First-principles data

Q: What does r2SCAN+rVV10 give for Bi₂Ta₃S₆ (space group P6₃/mcm)?
A: The magnetization M is 0.0 μB per atom.

Q: What does r2SCAN+rVV10 give for Li₄La₃Sb₄ (space group Immm)?
A: The magnetization M is 0.0 μB per atom.

Task: estimate the DFT-r2SCAN result for HfAu (space group P4/nmm).
Answer: magnetization M 0.0 μB per atom

Q: What does DFT-r2SCAN give for MnSn₄ (space group I4/mmm)?
A: The magnetization M is 0.7 μB per atom.

Task: estimate the HSE06+D3 result for Mg₂Sn₂AsP₃ (space group C2).
Answer: magnetization M 0.0 μB per atom

Task: estimate the DFT-HSE06 result for ilmenite-type MgSnO₃ (space group R3̄).
Answer: magnetization M 0.0 μB per atom

Task: estimate the r2SCAN+U result for CuMg₇O₈ (space group P4/mmm) (remark: the magnetic order is undecided).
Answer: magnetization M 0.0 μB per atom

Q: What does DFT-r2SCAN give for ScMgGa₂ (space group P4/mmm)?
A: The magnetization M is 0.0 μB per atom.

Q: What does DFT-HSE06 give for Zn₂GeS₄ (space group I4̄2m)?
A: The magnetization M is 0.0 μB per atom.

Task: estimate the r2SCAN+rVV10 result for La₄Te₇ (space group P4̄b2).
Answer: magnetization M 0.0 μB per atom

Task: estimate the r2SCAN+rVV10 result for alpha-PbO.
Answer: magnetization M 0.0 μB per atom

Task: estimate the optB86b-vdW result for orthorhombic BaCl₂ (space group Pnma).
Answer: magnetization M 0.0 μB per atom

Q: What does DFT-r2SCAN give for AgHf₄N₃ (space group R3̄m)?
A: The magnetization M is 0.0 μB per atom.

Q: What does DFT-r2SCAN give for RuPt₇ (space group Fm3̄m)?
A: The magnetization M is 0.0 μB per atom.

Task: estimate the DFT-HSE06 result for K₂MgSiTe₄ (space group I4̄2m).
Answer: magnetization M 0.0 μB per atom

Task: estimate the DFT-r2SCAN result for CuZnW₂O₈ (space group P1̄) (remark: the magnetic order is undecided).
Answer: magnetization M 0.1 μB per atom